- Σ11(113) Ir GB co-doped with H (interstitial positions 1 and 2) and Si (small-volume substitutional site): r2SCAN (VASP, on a learned potential's structure, coarse mesh) energy of segregation per defect -0.327 eV, grain boundary energy (GBE) -0.649 J/m²
- (20-21) ruthenium grain boundary containing an interstitial oxygen impurity in cavity 2: r2SCAN (our DFT code, relaxing) energy of segregation per defect -0.928 eV, grain boundary expansion 0.336 angstrom, area-specific resistance (ASR) 0.6115 fΩ m²
- a Σ27(115) grain boundary in Cu, second form: PET-MAD (a learned potential, grain ang: 20, relaxed ang: 14) grain boundary expansion 0.310 angstrom
- oxygen adsorbed on +3%-strained Os(0001) with a subsurface Ir layer: BEEF-vdW (VASP) O chemisorption energy at 1/4 ML -2.79 eV, ΔΦ at 1/4 ML 0.02 eV, wavenumber of the perpendicular mode of adsorbed O at 1/4 ML 462 cm⁻¹
- chemisorbed oxygen on Re(0001): BEEF-vdW (Quantum ESPRESSO, free layers: 2, layers: 4) O chemisorption energy at 1/4 ML -3.51 eV, differential O adsorption energy from 1/4 to 1/2 ML -3.42 eV, ΔΦ at 1/4 ML 0.13 eV
- Ga for Si in plane 2 (site 3, with 2 Ge and 2 Si as neighbours) at a contact of amorphous Ti0.50(Si,Ge)0.50 on Si0.5Ge0.5, wide sample 6: r2SCAN meta-GGA V_doped − V_undoped 0.0848 Å^3, remaining energy difference once the dopant is removed 0.00050 eV, magnitude of the residual volume change after removing the dopant 0.38 Å^3
- S substituting for Ge in plane 1 at the interface of amorphous Ti0.50(Si,Ge)0.50 on Si0.5Ge0.5 (site 4, with 1 Ti, 1 Ge and 2 Si neighbors, sample 15): r2SCAN meta-GGA V_doped − V_undoped -5.41 Å^3, remaining energy difference once the dopant is removed 0.33 eV, magnitude of the residual volume change after removing the dopant 6.1 Å^3
- In in a void of the film (site 1, with 4 Ti and 6 Si as neighbours) at a contact of amorphous Ti0.50Si0.50 on Si, sample 3: r2SCAN (VASP, relaxed, spin orbit: False) segregation energy with respect to a bulk site 0.255 eV, change in electron barrier height (ΔΦ_B,n) 0.018 eV, V_doped − V_undoped 11.9 Å^3
- interfacial O-Si⁴⁺-O hop of Al in Si(110)/SiO2 (model E, site 25, θ(Si-O-Si) = 157° and 138°, ε = +1.5%, q = +1): HSE06 hybrid DFT formation energy E_f with respect to the atom in crystalline silicon and a host of the same charge 0.826 eV, energy difference for the hop (final minus initial) -0.124 eV
- Si migration along O-Si⁴⁺-O at the Si(110)/SiO2 interface under +3.2% strain (model A, around site 8, Si-O-Si angles 129° and 153°): r2SCAN (VASP, relaxed) energy difference for the hop (final minus initial) -0.413 eV, E_mig 0.539 eV
- grain boundary on the (11-23) plane in Ru: PET-MAD (a learned potential) grain boundary energy (GBE) 1.62 J/m², grain boundary expansion 0.303 angstrom
- chemisorbed oxygen on Hf(0001) with +2% lattice strain: the mean of r2SCAN and BEEF-vdW (remark: may be unconverged) ΔΦ at 1/4 ML -0.30 eV
- As hopping along Si³⁺-O-Si³⁺ at a Si(111)/SiO2 interface, model A (across 14: Si-O-Si 136°): r2SCAN (CP2K, relaxed) formation energy with the atom's chemical potential taken in crystalline Si 3.28 eV, E_mig 0.332 eV
- the insertion of AlCl into H3Si-SnH3: ωB97M-V (PySCF) energy barrier of the insertion reaction 101.94 kJ/mol, ΔE of reaction -61.28 kJ/mol, singlet–triplet gap of the inserting species 321.44 kJ/mol
- B-doped a-Ti0.50(Si,Ge)0.50/Si0.5Ge0.5 contact (sample 3, dopant on Ge site 3 in plane 3, with 2 Ge and 2 Si neighbors): r2SCAN (VASP, relaxed) segregation energy with respect to a bulk site -0.104 eV, change in electron barrier height (ΔΦ_B,n) 0.426 eV, V_doped − V_undoped -16.3 Å^3
- substitutional arsenic impurity at the amorphous-Ti0.50Si0.50-on-Si contact (sample 23, atomic plane 2, Si site 4, first shell of 2 Ti and 3 Si): PET-MAD (a learned potential, unrelaxed) segregation energy with respect to a bulk site -0.438 eV
- monolayer Mo/Ti(0001) surface with adsorbed oxygen: PET-MAD (a learned potential) O chemisorption energy at 1/4 ML -5.59 eV, differential O adsorption energy from 1/4 to 1/2 ML -4.96 eV, adsorption energy E_ads of the O added between 1/2 and 1 ML -4.74 eV, wavenumber of the perpendicular mode of adsorbed O at 1/4 ML 500 cm⁻¹
- expulsion of CF2 from (H3C)3Si–CF3: MP2 (Psi4, basis: jun-cc-pV(Q+d)Z) reaction barrier 1.707 eV, reaction energy 0.830 eV